Calculated properties

crystal & space group & functional & result \\
\hline
MnNiAl2 & P4/mmm & DFT (r2SCAN) & elastic constant (C11) 239 GPa; elastic constant (C12) 21.6 GPa; elastic constant (C13) 116 GPa; elastic constant (C33) 148 GPa; elastic constant (C44) 133 GPa; elastic constant (C66) 48.8 GPa \\
Ag$_2$BaS$_2$Se$_2$Si & #5 & r2SCAN+rVV10 & band centre from the valence band top (filled shells, Se 4p) -3.48 eV; electrons per atom (filled shells, S 3p) 4.9; band centre from the valence band top (filled shells, S 3p) -3.93 eV \\
intermetallic Y$_2$RuPt & #123 & DFT (r2SCAN) & colour CIELAB (L*) 73; colour CIELAB (a*) 0.00; colour CIELAB (b*) 2; colour CIELAB (C*) 2 \\
Rb$_3$S$_2$Te & #189 & r2SCAN+rVV10 & electron density of states mass 2.5 m_e; effective density of conduction states at 300 K 9.8e+19 per cm³; distance to the next conduction band 0.67 eV; hole mass 1.7 m_e; hole density of states mass 4.7 m_e; effective density of valence states at 300 K 2.6e+20 per cm³ \\
barium zinc oxide Ba$_3$ZnO & #221 & r2SCAN+rVV10 & shear modulus 15.1 GPa; Young's modulus 39.4 GPa; Poisson ratio 0.31; density 5.12 g/cm³; hydrostatic bulk modulus 33.7 GPa; universal anisotropy index 0.03 \\
CsOPaSe$_2$ & #11 & r2SCAN+rVV10 & nearest neighbours (Pa–O) 1.85 Å; nearest neighbours (Pa–Se) 2.82 Å; nearest neighbours (Cs–O) 2.96 Å \\
barium silver titanium oxide BaAg$_2$TiO$_4$ & #23 & DFT (r2SCAN) & electron density of states mass 0.73 m_e; effective density of conduction states at 300 K 1.6e+19 per cm³; distance to the next conduction band 1.90 eV; hole mass 1.1 m_e; hole density of states mass 1.1 m_e; effective density of valence states at 300 K 3e+19 per cm³ \\
intermetallic Nb$_3$VRu$_2$ & #65 & DFT (r2SCAN) & electrons per atom (filled shells, Nb 4d) 4.1; band centre from the Fermi level (filled shells, Nb 4d) -2.82 eV; electrons per atom (filled shells, V 3d) 4.0; band centre from the Fermi level (filled shells, V 3d) -1.46 eV; electrons per atom (filled shells, Ru 4d) 7.2; band centre from the Fermi level (filled shells, Ru 4d) -3.34 eV \\